Computed values

Task: estimate the DD-RSH-CAM + a hydrogenic model with r²SCAN's band mass result for interstitial Cu in rhombohedral Bi2Se3 (R-3m) (remark: a lower state may be missing; spin-orbit coupling matters here, and is left out; less sure for a partly filled d or f shell; this method missed its lab check).
Answer: ε(+1/0) − Ev 0.75 eV and donor ionization energy (+1/0) 0.00 eV

Task: estimate the r²SCAN+rVV10 result for a single Zn atom adsorbed on Os(0001).
Answer: adatom–Os bond length (shortest) at the lowest-barrier diffusion transition state 2.49 Å, zTS − z_top(clean) for the lowest-barrier hop 2.03 Å, Bader charge at the saddle point of the lowest-barrier hop 0.33 e and abs(ms) of the adatom from Hirshfeld partitioning, saddle point of the lowest-barrier hop 0.00 Bohr magnetons

Q: What does hybrid DFT (HSE06) give for a substitutional Co impurity at the Ge site (Co_Ge) in rutile GeO₂ (charge -2, spin 3/2, about D2h symmetry, nucleus: O with 2 Ge at 1.81 Å and 1 Co at 2.01 Å, 2.01 Å from the atom with the most spin, mean of 2 alike)?
A: The PAW-sphere p spin population of the atom is 0.027 electrons.

Q: What does DFT-PBEsol give for Agᵢ migration in rhombohedral perovskite LaAlO₃ (path: the lowest for long-range travel, charge +1) (remark: rough, as the host's stress is far from linear; a rival form or path lies close; not checked against measurements)?
A: The migration volume (positive if pressure raises the barrier) is 4.8 Å³, the dE_m/dε for in-plane biaxial strain, (001) plane (ε > 0 in tension) is -33 meV/%, the lowest (signed) strain coefficient of the migration energy among orientations, under uniaxial tension along [100] is -137 meV/% and the maximum strain derivative of the migration barrier over orientations, uniaxial stress along [100] (tensile strain positive) is 72 meV/%.

Task: estimate the B3LYP-D4/C-PCM result for the wet-etch step in which HF and H₃O⁺ in water jointly break the In-O bond of the In₂O₃ cluster model InCl₂(H₂O)-OIn(OH)₂(H₂O) (3 further explicit waters, etchant at 1 mol/L, its parts already together, a path on which the metal first binds the new group) (remark: this method missed its lab check; the metal has fewer neighbors than in many solids, so may react far more easily than its film; the metal may hold too few waters; ωB97M-V's barriers on metals are below measured ones; forms with a further bridge, which can be much lower, were left out).
Answer: free energy rise between the two structures that determine the ωB97M-V barrier (25 °C) 39.0 kJ/mol

Task: estimate the r²SCAN+rVV10 result for a single Pt atom adsorbed on Mo(211) (remark: the program warned about an electronic state; the slab's magnetism may be an artefact).
Answer: energy change upon incorporation by exchange with a surface atom 0.730 eV

Q: What does DFT-PBEsol give for the band of the umbrella of CH3 bonded to O (3 modes per cell) at the reacting site after the step Si-H* + Hf(OMe)4 → Si-Hf(OMe)3* + MeOH on 2×1-reconstructed (100) face of silicon with one hydrogen atom chemisorbed on every dimer atom (1.2 nm² cell) (remark: not checked against measurements; the product may have lower forms; rough, from few k-points)?
A: The in-plane IR intensity per cell (x + y) is 18 km/mol.

Q: What does HISS give for an interfacial Si dangling bond (O₂Si back-bonds) at the Si(111)/SiO₂ interface (1.4 Å into the amorphous SiO2 from interface 1, total charge +1, reaction: Si-H → bare Si + H in a nearby bond) (remark: one path at one site in one model; the same calculation in HSE06 missed its lab check)?
A: The reverse reaction barrier is 0.61 eV.

Q: What does hybrid DFT (HSE06) give for a substitutional Er impurity at the W site (Er_W) in tungstenite (WS₂) (P6₃/mmc) (remark: a charge may not be stable; not checked against measurements; 4f levels left out)?
A: The Ec − ε(-2/-3) is 0.03 eV.

Q: What does PBEsol on HSE06 geometries give for the Cd–Mn complex (Cd_Ga–Mn_Ga) in Ga1 N1 (charge 0, spin 3/2, about Cs symmetry, nucleus: N with 1 Mn at 1.79 Å, 2 Ga at 1.96 Å and 1 Cd at 2.26 Å, 1.79 Å from the atom with the most spin)?
A: The ¹⁴N isotropic hyperfine coupling constant is -2.61 MHz, the ¹⁴N anisotropic hyperfine constant b (A∥ = a + 2b) is -1.13 MHz, the ¹⁴N NQCC is 0.72 MHz and the Voronoi atomic spin population ρ is -0.005 electrons.

Q: What does DFT-PBEsol give for F diffusion along the coincidence interface of Rh(111) with N-terminated wurtzite AlN(000-1) (matched at 4:3 surface cells, rotated by 30°, AlN strained by -0.1% and -0.1%) (remark: the same calculation in r2SCAN missed its lab check; an idealized interface)?
A: The energy of substitutional F above the most favourable F configuration there is 0.13 eV and the energy difference between the substitutional F–vacancy pair on Rh sites and the most stable state of F there is 0.00 eV.

Q: What does RPA@PBEsol//r²SCAN+rVV10 give for the reaction HCl(g) → HCl(surface, split or whole) on tetragonal SrTiO₃(001), SrO-ended, hydroxylated and restructured, bearing OH bridged between two Sr as well as lattice OH, with 3.3 HCl nm⁻² adsorbed (1.21 nm² cell) (remark: not checked against measurements; a rebuilt layer, which a real surface needn't reach)?
A: The average ΔE of reaction over the coverage range from zero to the present coverage is -1.78 eV.

Q: What does ωB97X-D3(BJ) give for the product complex of the gas-phase ligand exchange Ru(CH2CHCH2)2(cod) + BH3 → RuH(CH2CHCH2)(cod) + BH2CH2CHCH2 (singlet; cod: 1,5-cyclooctadiene)?
A: The interatomic distance R(Ru-C) for the bond cleaved during the reaction is 3.40 Å, the Ru–C Mayer BO (bond cleaved in the reaction) is 0.02, the interatomic distance R(B-H) for the bond cleaved during the reaction is 1.36 Å, the B–H Mayer BO (bond cleaved in the reaction) is 0.55, the ruthenium–hydrogen distance for the bond that the reaction forms is 1.72 Å and the Ru-H Mayer bond order (bond formed by the reaction) is 0.38.

Q: What does HSE06 on r²SCAN geometries give for an O atom (bonded to 1 In, 1 Ga and 2 Zn; 3.47 Å from the defect) at an O vacancy (charge +2; the missing O was bonded to 1 In, 2 Ga and 1 Zn; nearest metals Zn at 2.2 Å, Ga at 2.3 Å, Ga at 2.3 Å, In at 2.5 Å and Ga at 3.3 Å) in amorphous In-Ga-Zn oxide (In:Ga:Zn = 2:3:1) (remark: such values missed their lab check; a learned potential made the glass; includes a lasting rearrangement of the glass)?
A: The C_Q (e²qQ/h) of ¹⁷O is -1.95 MHz.

Task: estimate the DFT-PBEsol result for Co at the coincidence interface of Cu(111) with Mo(110) (one solute atom per 1.11 nm², matched at 10:8 surface cells, rotated by 5.3°, Mo strained by 0.3% and -1.7%) (remark: the same calculation in r2SCAN missed its lab check; an idealized interface, with no sites tried inside the Mo; the conductor would break within itself first).
Answer: change in Griffith work of interfacial separation per solute atom (Rice-Wang, negative if embrittling), solute on the copper fracture surface 0.42 eV

Task: estimate the rev-vdW-DF2//r²SCAN+rVV10 result for the reaction OH* + H2O2 → OOH* + H2O (surface group's replacement) on anatase TiO₂(001) with a terminal hydroxyl coverage of 4.7 OH/nm² (1.28 nm² cell) (remark: not checked against measurements).
Answer: E_ads before reaction (negative = bound) -0.81 eV, energy change on going from the separated reactants to the separated products 0.00 eV, reaction energy ΔE, separated reactants → separated products, at the most favorable site found -0.28 eV, E(adsorbed products) − E(separated reactants), before desorption -0.52 eV and ΔE_des of the gaseous product 0.52 eV

Q: What does r²SCAN on HSE06 geometries give for the C–Ge complex (C_O–Ge_Ga) in β-Ga₂O₃ (C2/m) (charge 0, spin 1/2, on the Ga site with 4 O at a mean 1.84 Å and the O site with 3 Ga at a mean 1.87 Å, about C1 symmetry, nucleus: C with 1 Ge at 1.83 Å and 2 Ga at 1.89 to 1.93 Å, part of the defect and with the most spin) (remark: in a test radical the isotropic part was over 25% off the all-electron value)?
A: The isotropic ¹³C hyperfine coupling constant is 158 MHz and the b(¹³C) (where A∥ = a + 2b) is 72.7 MHz.

Task: estimate the r²SCAN on HSE06 geometries result for the Y–vacancy complex (Y_Al–V_N) in Al1 N1 (charge 0, spin 1/2, about Cs symmetry, nucleus: Al with 3 N at 1.86 to 1.93 Å, 2.98 Å from the atom with the most spin, mean of 2 alike).
Answer: Voronoi atomic spin population ρ 0.077 electrons

Q: What does hybrid DFT (HSE06) give for the P–Ti complex (P_Si–Ti_Hf) in Hf1 O4 Si1 (I4₁/amd) (charge -2, spin 1/2, about C1 symmetry, nucleus: P with 3 O at 1.56 to 1.59 Å and 1 Si at 2.30 Å, part of the defect, 2.95 Å from the atom with the most spin) (remark: the isotropic part lacks core polarization)?
A: The isotropic ³¹P hyperfine coupling constant is 0.87 MHz and the ³¹P dipolar HFC A_dip (A∥ = A_iso + 2A_dip) is 1.07 MHz.

Task: estimate the harmonic transition-state theory on optB88-vdW//rev-vdW-DF2 result for H₂* dissociation to 2 H* on CoAl(110) (Al/Co termination, 7.7 CH₃/nm² precoverage) (0.91 nm² cell) (remark: the same calculation in rev-vdW-DF2 missed its lab check on clean surfaces' barriers; it may split as it lands).
Answer: decadic logarithm of the forward rate coefficient in s⁻¹ at 200 °C -2.9, decadic logarithm of the forward rate coefficient in s⁻¹ at 300 °C -0.7 and decadic logarithm of the forward rate coefficient in s⁻¹ at 400 °C 0.9

Q: What does harmonic transition-state theory on rev-vdW-DF2 give for the reaction Ru(Me-amd)2(CO)2* → Ru(Me-amd)(CO)2* + Me-amd* on Ru(0001) precovered with 1.3 Me-amd per nm² (1.59 nm² cell, Me-amd: N,N'-dimethylacetamidinate) (remark: this method missed its lab check on clean surfaces' barriers; the search may have missed a lower arrangement of the layer; may be too fast, as any rise to the separated fragments isn't counted)?
A: The decadic logarithm of the forward rate coefficient in s⁻¹ at 200 °C is 9.0, the decadic logarithm of the forward rate coefficient in s⁻¹ at 300 °C is 9.7, the decadic logarithm of the forward rate coefficient in s⁻¹ at 400 °C is 10.2 and the log10 of the reactive sticking probability at 300 °C, assuming no blocking by the layer is 0.0.

Task: estimate the DFT (r2SCAN) result for a substitutional Fe impurity at the Hf site (Fe_Hf) in Hf1 O2 (Pca2₁) (remark: this charge state isn't settled).
Answer: iron Bader net charge at a total defect charge of +3 1.90 e, iron Bader net charge at a total defect charge of +1 1.96 e, iron Bader net charge at a total defect charge of 0 1.91 e, iron Bader net charge at a total defect charge of -1 1.88 e, iron Bader net charge at a total defect charge of -2 1.47 e and iron Bader net charge at a total defect charge of -3 1.01 e

Task: estimate the r²SCAN+rVV10//rev-vdW-DF2 result for CHC(O)O* dissociation to CC(O)O* + H* at the (100) surface of rhodium (remark: not checked against measurements).
Answer: ΔrE for separately adsorbed species 0.04 eV

Task: estimate the r²SCAN+rVV10 result for a freestanding HfO₂ membrane with (001) faces and 6 cation layers, derived from the antipolar orthorhombic Pbca polymorph (indexed on a 10.0 × 5.2 × 5.0 Å cell, bare, doped with 2 La for Hf and 1 O vacancy per 52 Å² cell, dopants in the second cation layer) (remark: this method missed its lab check; includes a lasting rearrangement of the host).
Answer: La segregation energy with respect to the middle of the slab (negative values favour segregation) -0.450 eV per La

Q: What does RPBE give for RuO2 (P42/mnm) (rutile-type structure, in shear on (010) along [001], other stresses relaxed) (remark: past the peak, where the crystal may have given way)?
A: The τ_true(γ = 24.9%) is 21.3 GPa.

Q: What does rev-vdW-DF2 give for one Ta atom filling a single Al vacancy 4.2 Å beneath the Al/Ru-terminated (110) facet of RuAl (remark: this method missed its lab check on pure metals)?
A: The ΔE_sub (Ta from Ta(s), Al to Al(s)) is -0.47 eV.

Task: estimate the DFT (r2SCAN) result for the Fd-3m germanium host with titanium impurities at 3.12% occupancy of the Ge site (1.4×10²¹ cm⁻³) (periodic array of neutral dopants, at the undoped r2SCAN lattice).
Answer: mean normal strain (εxx + εyy + εzz)/3 on freeing the cell 0.332 % and (Δa/a)/N_dopant 2.43 Å³

Task: estimate the HSE06-D3(BJ)//r²SCAN+rVV10 result for the reaction Sc* + 3 F* + 2 CH3OH(g) → Sc vacancy + ScF(OCH3)2(g) + 2 HF(g) at a top Sc atom (originally bonded to 6 F) on hexacoordinate site on the (100) face of ScF₃ (1.62 nm² cell) (remark: r2SCAN+rVV10 missed its lab check on which materials etch; includes a rearrangement of the surface; the vacancy's form may be peculiar to r2SCAN+rVV10).
Answer: overall reaction energy per atom removed 6.04 eV

Task: estimate the DFT (r2SCAN) result for polar orthorhombic (Pca21) ZrO2 ((011) film at 0% biaxial strain, uniform polarization reversal with the polar and spacer layers swapping roles) (remark: the same calculation in r2SCAN+rVV10 missed its lab check; real films switch at far lower fields).
Answer: ideal coercive field from the steepest point of the switching energy profile, forward 9.7 MV/cm and ideal coercive field from the steepest point of the switching energy profile, backward 9.7 MV/cm

Q: What does RPBE//rev-vdW-DF2 give for CH₃CH₂CHC* dissociation to CH₃CHCHC* + H* at the (111) surface of platinum (remark: not checked against measurements)?
A: The ΔrE for separately adsorbed species is 0.34 eV.

Q: What does r²SCAN + Landauer transport give for Ni at the Σ13 (510)[001] symmetric tilt grain boundary in fcc Cu (substituting for Cu, 3.07 solute atoms per nm²) (remark: this method missed its lab check on pure metals' clean boundaries; the solute hardly binds there; the solute's site lies off the boundary plane; may not be converged)?
A: The excess specific resistance relative to the clean boundary is 0.058 fΩ m², the ASR (area-specific resistance) is 0.170 fΩ m², the mean electron reflection probability is 16.1 % and the areal Landauer conductance is 0.9477 ×10¹⁵ S/m².

Q: What does hybrid DFT (HSE06) give for V_O near the a-HfO₂/a-Al₂O₃ interface (1.9 Å into the amorphous Al2O3 from interface 1, at a site bonded to 3 Al) (remark: one site in one model; a metastable level; this method missed its lab check; includes rebonding)?
A: The vertical trap level ET − EV(a-HfO₂) for charge +1 → 0 is 5.05 eV, the Franck-Condon relaxation energy in charge state 0 after the vertical transition from +1 is 1.60 eV, the vertical trap level ET − EV(a-HfO₂) for charge 0 → +1 is 1.78 eV, the Franck-Condon relaxation energy in charge state +1 after the vertical transition from 0 is 1.67 eV and the ΔQ between the relaxed geometries of charge states +1 and 0 is 2.7 amu^½ Å.